We ran DFT-r2SCAN on neutral Cu on the Al site (CuAl) in Y3Cu2Al in P4/mmm, no. 123 (24-atom supercell) and found that its average nearest-neighbor outward relaxation at the defect site is -0.020 angstrom and its largest host-atom relaxation distance is 0.043 angstrom. When a neutral Ba vacancy (VBa) (next to 13 Ba and 1 Mg) in Ba8Mg in I4/mmm, no. 139 (27-atom supercell) is calculated with DFT-r2SCAN, the average nearest-neighbor outward relaxation at the defect site is -0.025 angstrom and the largest host-atom relaxation distance is 0.242 angstrom.